First-principles data

| crystal | case | functional | remark | result |
|---|---|---|---|---|
| the reaction Al(N(CH3)2)2(EtCp)* → Al(N(CH3)2)2* + (EtCp)* on Al-terminated NiAl(100) | - | harmonic transition-state theory on RPBE//rev-vdW-DF2 | the barrier may be far too high, as the path may not begin at the reactant's lowest pose; an earlier saddle may be higher; no saddle was found on the path | log10(k_rev/s⁻¹) at 300 °C, per site at unit coverages 3.4; common logarithm of the reaction probability per molecule striking the surface from the gas at 300 °C 0.0 |
| surface reaction SiH3CH3* → SiH2CH3* + H* on silicon-terminated TaSi2(10-12) precovered with 3.9 N(CH3)2/nm² | A = 1.53 nm² | harmonic transition-state theory on r²SCAN+rVV10//rev-vdW-DF2 | the same calculation in rev-vdW-DF2 missed its lab check on clean surfaces' barriers; the surface itself rearranges; the layer rearranges into a higher form than its reference, and a lower one may exist; getting through the layer probably has a higher barrier | log10(k_rev/s⁻¹) at 300 °C, per site at unit coverages 4.7; log10(sr) at 300 °C, with sr the reactive sticking coefficient without blocking by the layer -1.1 |
| the reaction Ir(MeCp)(cod)* → Ir(cyclo[CCH2CH2CHCHCH2CH2CH])(MeCp)* + H* on Ir(111) | cod: 1,5-cyclooctadiene | harmonic transition-state theory on RPBE//rev-vdW-DF2 | an adsorbate's ring lies on the surface, and has nearly left its metal; no saddle was found on the path | log10(k_rev/s⁻¹) at 300 °C, per site at unit coverages -9.9 |
| SiCl4* → SiCl3* + Cl* on Mo(111) | - | harmonic transition-state theory on r²SCAN+rVV10//rev-vdW-DF2 | the same calculation in rev-vdW-DF2 missed its lab check on barriers; it probably has a faster way to split; no saddle, as the path falls straight to the products; a reactant or product has no intact minimum; further bonds break past the saddle | log10(k_rev/s⁻¹) at 300 °C, per site at unit coverages -16.8 |
| SiH2I2* → SiHI2* + H* on Co/Si-terminated CoSi(100) with 2.6 acac per nm² | 1.56 nm² cell, acac: acetylacetonate | harmonic transition-state theory on rev-vdW-DF2 | this method missed its lab check on clean surfaces' barriers | log10(k_rev/s⁻¹) at 300 °C, per site at unit coverages 10.4; log10(sr) at 300 °C, with sr the reactive sticking coefficient without blocking by the layer 0.0 |
| surface reaction SiH4* → SiH3* + H* on silicon-terminated CoSi2(111) precovered with 6.3 CH2CHCH2/nm² | A = 1.12 nm² | harmonic transition-state theory on r²SCAN+rVV10//rev-vdW-DF2 | the same calculation in rev-vdW-DF2 missed its lab check on clean surfaces' barriers; the surface itself rearranges; the layer rearranges into a higher form than its reference, and a lower one may exist; the barrier may be too high, as the path starts above the reactants' lowest state; the search may have missed a lower arrangement of the layer; the barrier may be too low, as DFT didn't follow the whole path | log10(k_rev/s⁻¹) at 300 °C, per site at unit coverages -4.7 |
| the reaction Rh(MeCp)(chd)* → Rh(MeCp)* + chd* on Rh(100) | chd: 1,3-cyclohexadiene | harmonic transition-state theory on RPBE//rev-vdW-DF2 | a ligand is bound by another atom than usual; an adsorbate's ring lies on the surface, and has nearly left its metal; the path may rise further; only an estimate, as no saddle converged | log10(k_rev/s⁻¹) at 300 °C, per site at unit coverages -9.7 |
| reaction Pt(CH3)3(Cp)* + H* → Pt(CH3)2(Cp)* + CH4* on Pt(111) | - | harmonic transition-state theory on rev-vdW-DF2 | this method missed its lab check on barriers; an adsorbate's ring lies on the surface, and has nearly left its metal | log10(k_rev/s⁻¹) at 300 °C, per site at unit coverages -17.6 |
| reaction HfCp2(NH)* → HfCp(NH)* + (Cp)* on Hf/N-terminated HfN(100) | - | harmonic transition-state theory on optB88-vdW//rev-vdW-DF2 | the same calculation in rev-vdW-DF2 missed its lab check on barriers | log10(k_rev/s⁻¹) at 300 °C, per site at unit coverages 8.2 |
| reaction Al(N(CH3)2)(EtCp)* → Al(N(CH3)2)* + (EtCp)* on Al/Ru-terminated RuAl(110) | - | harmonic transition-state theory on RPBE//rev-vdW-DF2 | the barrier may be far too high, as the top wasn't joined to the reactant; no saddle, as the path falls straight to the products | log10(k_rev/s⁻¹) at 300 °C, per site at unit coverages 3.9 |
| CH3OH* dissociation to CH2OH* + H* on CH2CHCHCH2/Ru(0001) with 2.0 CH2CHCHCH2 species/nm² | A = 1.02 nm² | harmonic transition-state theory on RPBE//rev-vdW-DF2 | - | log10(k_rev/s⁻¹) at 300 °C, per site at unit coverages 5.8 |
| the reaction HI* → H* + I* on Si-terminated tetragonal MoSi2(112) precovered with 6.5 I per nm² | 1.24 nm² cell | harmonic transition-state theory on rev-vdW-DF2 | this method missed its lab check on clean surfaces' barriers; the surface itself rearranges; the layer rearranges into a lower form than its reference; the layer rearranges into a higher form than its reference, and a lower one may exist; the layer has a lower arrangement that the search missed | log10(k_rev/s⁻¹) at 300 °C, per site at unit coverages 7.4 |